Simulation summary

Task: estimate the HSE result for sillenite Bi12O20Zr.
Answer: theoretical band gap 3.37 eV

Q: What does r²SCAN give for a (001)-oriented tetragonal Pt4Si surface in P4/nmm, tetragonal?
A: The γ_surf is 1.84 J/m².

Task: estimate the r²SCAN+rVV10 result for a (210)-oriented tetragonal ordered CdTe0.8Se0.2 surface in I-4, tetragonal.
Answer: ionisation energy 5.58 eV

Q: What does r²SCAN give for a (100)-oriented orthorhombic AgAsSe surface in Pbcn, orthorhombic?
A: The γ_surf is 0.20 J/m².